First-principles data

| compound | functional | remark | result |
|---|---|---|---|
| fcc Al asymmetric tilt GB (Σ = 5, boundary planes (110) and (7-10), tilt axis [001]) | r²SCAN | not checked against measurements | work of separation W_sep to relaxed, clean crystal surfaces 1.54 J/m²; bulk work of separation W_sep for the same planes as the GB 2.24 J/m² |
| Σ3 (11-1)//(-1-15) asymmetric [1-10] tilt boundary of a rock-salt MgO bicrystal | r²SCAN | not checked against measurements | work of separation W_sep to relaxed, clean crystal surfaces 5.75 J/m²; bulk work of separation W_sep for the same planes as the GB 8.32 J/m² |
| (334) symmetric tilt boundary between bcc Ta grains with a Σ17 misorientation about [1-10] | r²SCAN | not checked against measurements; a lower structure may exist; may depend on the cell's size | work of separation W_sep to relaxed, clean crystal surfaces 4.54 J/m² |